crystal  space group  system  method  result  measured
AgVCl6  No. 148  -  r2SCAN+rVV10  mass density 3.52 g/cm3; signed distance to the hull of all other phases (positive above) 11 meV per atom; atomisation energy per atom 3.12 eV atom⁻¹  -
U2CP  No. 166  -  DFT (r2SCAN)  mass density 11.22 g/cm3; signed distance to the hull of all other phases (positive above) 86 meV per atom; atomisation energy per atom 6.20 eV atom⁻¹; density of states at the Fermi level 0.47 per eV per atom  -
FePaO4  No. 141  -  r2SCAN+U  mass density 7.16 g/cm3  -
AlOBr  No. 59  -  DFT (r2SCAN)  mass density 3.99 g/cm3; signed distance to the hull of all other phases (positive above) 49 meV per atom; atomisation energy per atom 4.93 eV atom⁻¹  -
Y2Ni17  No. 12  -  DFT-PBE  mass density 8.11 g/cm3; signed distance to the hull of all other phases (positive above) 37 meV per atom; atomisation energy per atom 4.87 eV atom⁻¹; density of states at the Fermi level 1.43 per eV per atom  Y2Ni17 (P63/mmc): density 8.126 g/cm³ (from lattice constants)
epsilon-FeSi  No. 198  -  r2SCAN+rVV10  mass density 6.45 g/cm3; signed distance to the hull of all other phases (positive above) -26 meV per atom; atomisation energy per atom 5.17 eV atom⁻¹; density of states at the Fermi level 0.57 per eV per atom  density 6.1 g/cm³ (300 K)
UScAl4  No. 216  -  DFT-PBE  mass density 5.64 g/cm3; signed distance to the hull of all other phases (positive above) 132 meV per atom; atomisation energy per atom 4.24 eV atom⁻¹; density of states at the Fermi level 1.38 per eV per atom  -
Cs2SiN2  No. 72  no spin  r2SCAN+rVV10  mass density 4.76 g/cm3; atomisation energy per atom 3.89 eV atom⁻¹  -
Bi2SnTe4  R-3m  -  DFT (r2SCAN)  mass density 7.09 g/cm3; atomisation energy per atom 2.69 eV atom⁻¹  density 7.49 g/cm³ (trigonal, calculated from lattice parameters)
stannite Cu2MnSnSe4  No. 121  -  DFT (r2SCAN)  mass density 5.40 g/cm3; signed distance to the hull of all other phases (positive above) 12 meV per atom; atomisation energy per atom 3.54 eV atom⁻¹  density 5.42 g/cm³ (tetragonal, X-ray density)
Fe3PtH  Pm-3m  -  DFT (r2SCAN)  mass density 11.26 g/cm3; signed distance to the hull of all other phases (positive above) 64 meV per atom; atomisation energy per atom 4.50 eV atom⁻¹; density of states at the Fermi level 0.75 per eV per atom  -
SrFe2As2  I4/mmm  -  DFT (r2SCAN)  mass density 5.80 g/cm3; signed distance to the hull of all other phases (positive above) -72 meV per atom; atomisation energy per atom 4.02 eV atom⁻¹; density of states at the Fermi level 0.08 per eV per atom  density 6.098 g/cm³ (ThCr2Si2 type, single crystal, 250 K, single-crystal x-ray diffraction)